DFT results

VRh2Ni (P4/mmm, tetragonal) | HSE06 | volume: 12.5 A^3/atom
YRhTe (F-43m, cubic), -2.4% biaxial strain in the (111) plane, other dimensions held | r2SCAN | strain energy: 21.90 meV/atom | mean biaxial stress (tension positive): -6.622 GPa
Al2SnSe (I-42d, tetragonal), +3% biaxial strain in the (110) plane, other dimensions held | r2SCAN (remark: doubtful) | one-third of the trace of the high-frequency dielectric tensor: 11.51 | polarization-averaged long-wavelength refractive index: 3.392
ordered HfS2Br1.5Cl0.5 (P1, triclinic) | rVV10 | direction-averaged hole mass mh (harmonic mean): 1.694 mₑ | G_VRH: 14.03 GPa | Young's modulus E in the Hill approximation: 35.54 GPa | maximum zone-centre phonon frequency ω_max of the modelled cell: 512.0 cm⁻¹ | HfS2Br2–HfS2Cl2 mixing energy (P-1 endmembers as reference): 2.252 meV/atom | νH: 0.267